Calculated properties

At the r2SCAN meta-GGA level, Ag6ZnF12 (R-3) shows a r.m.s. amplitude of thermal vibration of Ag along the c-axis at T = 298 K of 0.095 Å, an Ag RMS displacement ⊥ c at 298 K of 0.130 Å, a r.m.s. amplitude of thermal vibration of Zn along the c-axis at T = 298 K of 0.089 Å, a Zn RMS displacement ⊥ c at 298 K of 0.100 Å, a r.m.s. amplitude of thermal vibration of F along the c-axis at T = 298 K of 0.137 Å and a F RMS displacement ⊥ c at 298 K of 0.149 Å.